Calculated properties

transition-state theory on r2SCAN+rVV10 (no better than guessing on published processes) gives the initial uptake of bis(cyclopentadienyl)ruthenium after the inhibitor butanethiol (100 Pa; a full layer wherever it stays) on bare TiN(100) vs. a-SiO2, σ(OH) = 4.1 nm⁻² (precursor at 10 Pa) (remark: this method missed its lab check on sticking probabilities; first steps on ideal surfaces, not a film's selectivity; one patch of a glass that a learned potential made; the slab has a lower form; this approach missed its lab check on selectivity; uptake on TiN(100) is rough) a lg of the uptake rate on TiN(100) relative to that on SiO2, at 150 °C of -50.6, a lg of the uptake rate on TiN(100) relative to that on SiO2, at 250 °C of -41.7 and a lg of the uptake rate on TiN(100) relative to that on SiO2, at 350 °C of -35.6.